LiGaSi2N4 (Pc) | r2SCAN | density: 3.95 g/cm^3 | decomposition energy (negative if stable): 2 meV/atom | atomisation energy per atom: 5.27 eV/atom
triclinic PdSeBr$_2$ (P$\bar{1}$) | r2SCAN+rVV10 | conduction-band density of states effective mass: 1.13 m_e | m*$_e$ along the lightest axis: 0.45 m_e | heaviest principal electron mass: 1.08 m_e | splitting between the lowest and next conduction bands at the conduction band minimum: 0.19 eV | m*$_{DOS}$,h: 3.78 m_e | hole effective mass in the lightest direction: 0.53 m_e